First-principles data

BLYP run on NiPdFe in No. 44, (010) face, 7.0 Å slab finished: net magnetization = 1.3 μ_B/atom